We ran PBE on zinc-blende boron phosphide and found that its cell length a is 4.547 Å, its density is 2.953 g/cm^3, its average nearest-neighbor distance is 1.969 Å and its average distance d_avg from B to the 4 nearest atoms is 1.969 Å. As measured, it has a = 4.54 Å (zincblende, 298 K) and a density of 2.9 g/cm³ (cubic, 298 K).
We ran PBEsol on a Zn-for-Ni substitution (Zn_{Ni}) in NiFe (R-3m, No. 166) (1 out of 16) and found that its cell length a is 2.477 Å, its c is 12.24 Å, its average of the 12 shortest interatomic distances from the doping site is 2.508 Å and its change in average atomic volume is 0.717 %.
We ran r²SCAN on Mg5ZnCdSe7 (Imm2) and found that its cell length a is 3.870 Å, its b is 5.490 Å and its c is 27.14 Å.
We ran r²SCAN on a C-for-N substitution (C_{N}) (next to 2 Ti and 4 Zr) in Zr4Ti4N5 (P-4m2, No. 115) (doped with 20% carbon) and found that its cell length a is 4.448 Å, its c is 9.034 Å, its average of the 6 shortest interatomic distances from the doping site is 2.223 Å and its change in average atomic volume is 1.327 %.
We ran PBE on a Cl-for-Te substitution (Cl_{Te}) in sphalerite-type cadmium telluride (1 out of 16) and found that its cell length a is 6.610 Å, its average of the 4 shortest interatomic distances from the doping site is 2.913 Å and its change in average atomic volume is 0.664 %.
We ran PBEsol on Ga substituting for Co (next to 6 Co, 3 Fe and 3 Ni) in FeCo4Ni3 (P3m1) (25% Ga) and found that its cell length a is 2.513 Å, its c is 15.90 Å, its average of the 12 shortest interatomic distances from the doping site is 2.512 Å and its change in average atomic volume is 4.017 %.
We ran PBEsol on Ge substituting for In in InAl5N6 (P3m1) (1 in 4) and found that its cell length a is 3.149 Å, its c is 15.53 Å, its average of the 4 shortest interatomic distances from the doping site is 1.877 Å and its change in average atomic volume is -1.256 %.
We ran PBEsol on zinc-blende scandium nitride and found that its cell length a is 4.840 Å, its density is 3.455 g/cm^3, its average nearest-neighbor distance is 2.096 Å and its average distance d_avg from Sc to the 4 nearest atoms is 2.096 Å. Experiment gives ScN (cubic, Fm-3m) a density of 4.21 g/cm³ (theoretical density).